First-principles data

According to binary-encounter-Bethe (BEB) theory on Hartree-Fock orbitals with an ωB97M-V threshold, gaseous Rh(allyl)(CO)3 (name: (allyl)tricarbonylrhodium) (remark: not checked against measurements; Hartree-Fock's electronic state may differ from DFT's) has a maximum total ionisation cross section by electron impact of 19.8 Å² and an electron energy E_max at peak ionization cross section of 86 eV.
At the binary-encounter-Bethe (BEB) theory on Hartree-Fock orbitals with an ωB97M-V threshold level, gaseous PbI4 (name: lead tetraiodide) (remark: not checked against measurements; too low, as an outer core shell is left out) shows a maximum total ionisation cross section by electron impact of 25.7 Å² and an electron energy E_max at peak ionization cross section of 52 eV.
According to binary-encounter-Bethe (BEB) theory on Hartree-Fock orbitals with an ωB97M-V threshold, gaseous SiF3(O2CH) (name: trifluoro(formato)silane) (remark: not checked against measurements) has a maximum total ionisation cross section by electron impact of 8.74 Å² and an electron energy E_max at peak ionization cross section of 113 eV.
According to binary-encounter-Bethe (BEB) theory on Hartree-Fock orbitals with an ωB97M-V threshold, gaseous SiH2(CO) (name: carbonyldihydridosilicon) (remark: not checked against measurements) has a maximum total ionisation cross section by electron impact of 6.87 Å² and an electron energy E_max at peak ionization cross section of 67 eV.
According to binary-encounter-Bethe (BEB) theory on Hartree-Fock orbitals with an ωB97M-V threshold, gaseous P(OEt)2 (name: diethoxophosphorus) (remark: not checked against measurements) has a maximum total ionisation cross section by electron impact of 16.3 Å² and an electron energy E_max at peak ionization cross section of 80 eV.
According to binary-encounter-Bethe (BEB) theory on Hartree-Fock orbitals with an ωB97M-V threshold, gaseous ZnMe(iPr) (name: isopropyl(methyl)zinc) (remark: not checked against measurements) has a maximum total ionisation cross section by electron impact of 14.2 Å² and an electron energy E_max at peak ionization cross section of 75 eV.
According to binary-encounter-Bethe (BEB) theory on Hartree-Fock orbitals with an ωB97M-V threshold, gaseous ReF5 (name: rhenium pentafluoride) (remark: not checked against measurements; Hartree-Fock's electronic state may differ from DFT's) has a maximum total ionisation cross section by electron impact of 8.31 Å² and an electron energy E_max at peak ionization cross section of 124 eV.
At the binary-encounter-Bethe (BEB) theory on Hartree-Fock orbitals with an ωB97M-V threshold level, gaseous ZrCpH (name: (cyclopentadienyl)hydridozirconium) (remark: not checked against measurements; Hartree-Fock's electronic state may differ from DFT's) shows a maximum total ionisation cross section by electron impact of 16.7 Å² and an electron energy E_max at peak ionization cross section of 66 eV.
At the binary-encounter-Bethe (BEB) theory on Hartree-Fock orbitals with an ωB97M-V threshold level, gaseous IrO(OH) (name: hydroxooxoiridium) (remark: not checked against measurements; Hartree-Fock's electronic state may differ from DFT's) shows a maximum total ionisation cross section by electron impact of 7.93 Å² and an electron energy E_max at peak ionization cross section of 89 eV.
At the binary-encounter-Bethe (BEB) theory on Hartree-Fock orbitals with an ωB97M-V threshold level, gaseous Ga(iPr) (name: isopropylgallium) (remark: not checked against measurements) shows a maximum total ionisation cross section by electron impact of 12.0 Å² and an electron energy E_max at peak ionization cross section of 69 eV.
According to binary-encounter-Bethe (BEB) theory on Hartree-Fock orbitals with an ωB97M-V threshold, gaseous SeMe(iPr) (name: isopropyl(methyl)selenium) (remark: not checked against measurements) has a maximum total ionisation cross section by electron impact of 15.5 Å² and an electron energy E_max at peak ionization cross section of 68 eV.
At the binary-encounter-Bethe (BEB) theory on Hartree-Fock orbitals with an ωB97M-V threshold level, gaseous c-C4H8 (name: cyclobutane) shows a maximum total ionisation cross section by electron impact of 10.5 Å².
At the binary-encounter-Bethe (BEB) theory on Hartree-Fock orbitals with an ωB97M-V threshold level, gaseous YCl2Br (name: bromodichloroyttrium) (remark: not checked against measurements; Hartree-Fock's electronic state may differ from DFT's) shows a maximum total ionisation cross section by electron impact of 13.9 Å² and an electron energy E_max at peak ionization cross section of 67 eV.
According to binary-encounter-Bethe (BEB) theory on Hartree-Fock orbitals with an ωB97M-V threshold, gaseous Hf(NMe2)3 (name: tris(dimethylamido)hafnium) (remark: not checked against measurements; Hartree-Fock's electronic state may differ from DFT's) has a maximum total ionisation cross section by electron impact of 28.1 Å² and an electron energy E_max at peak ionization cross section of 74 eV.
According to binary-encounter-Bethe (BEB) theory on Hartree-Fock orbitals with an ωB97M-V threshold, gaseous SnMe3(NHMe) (name: trimethyl(methylamido)tin) (remark: not checked against measurements) has a maximum total ionisation cross section by electron impact of 18.2 Å² and an electron energy E_max at peak ionization cross section of 70 eV.
At the binary-encounter-Bethe (BEB) theory on Hartree-Fock orbitals with an ωB97M-V threshold level, gaseous GeH3(OtBu) (name: (tert-butoxy)germane) (remark: not checked against measurements) shows a maximum total ionisation cross section by electron impact of 16.1 Å² and an electron energy E_max at peak ionization cross section of 76 eV.
At the binary-encounter-Bethe (BEB) theory on Hartree-Fock orbitals with an ωB97M-V threshold level, gaseous OsF4 (name: osmium tetrafluoride) (remark: not checked against measurements; Hartree-Fock's electronic state may differ from DFT's; a ground state's spin is unsure) shows a maximum total ionisation cross section by electron impact of 7.54 Å² and an electron energy E_max at peak ionization cross section of 121 eV.
At the binary-encounter-Bethe (BEB) theory on Hartree-Fock orbitals with an ωB97M-V threshold level, gaseous BF(NH2) (name: amidofluoroboron) (remark: not checked against measurements) shows a maximum total ionisation cross section by electron impact of 5.05 Å² and an electron energy E_max at peak ionization cross section of 89 eV.
At the binary-encounter-Bethe (BEB) theory on Hartree-Fock orbitals with an ωB97M-V threshold level, gaseous AlF3(py) (name: trifluoro(pyridine)aluminium) (remark: not checked against measurements) shows a maximum total ionisation cross section by electron impact of 15.1 Å² and an electron energy E_max at peak ionization cross section of 94 eV.
According to binary-encounter-Bethe (BEB) theory on Hartree-Fock orbitals with an ωB97M-V threshold, gaseous MoO2Cl(NEtMe) (name: chloro(ethylmethylamido)dioxomolybdenum) (remark: not checked against measurements; Hartree-Fock's electronic state may differ from DFT's) has a maximum total ionisation cross section by electron impact of 18.3 Å² and an electron energy E_max at peak ionization cross section of 84 eV.
According to binary-encounter-Bethe (BEB) theory on Hartree-Fock orbitals with an ωB97M-V threshold, gaseous BF(NH2)2 (name: diaminofluoroborane) (remark: not checked against measurements) has a maximum total ionisation cross section by electron impact of 7.35 Å² and an electron energy E_max at peak ionization cross section of 90 eV.
At the binary-encounter-Bethe (BEB) theory on Hartree-Fock orbitals with an ωB97M-V threshold level, gaseous WF3(OH) (name: trifluoro(hydroxo)tungsten) (remark: not checked against measurements; Hartree-Fock's electronic state may differ from DFT's) shows a maximum total ionisation cross section by electron impact of 8.45 Å² and an electron energy E_max at peak ionization cross section of 108 eV.
According to binary-encounter-Bethe (BEB) theory on Hartree-Fock orbitals with an ωB97M-V threshold, gaseous AlH2(OEt) (name: ethoxodihydridoaluminium) (remark: not checked against measurements) has a maximum total ionisation cross section by electron impact of 10.4 Å² and an electron energy E_max at peak ionization cross section of 74 eV.
According to binary-encounter-Bethe (BEB) theory on Hartree-Fock orbitals with an ωB97M-V threshold, gaseous IrMe3 (name: trimethyliridium) (remark: not checked against measurements; Hartree-Fock's electronic state may differ from DFT's) has a maximum total ionisation cross section by electron impact of 16.1 Å² and an electron energy E_max at peak ionization cross section of 72 eV.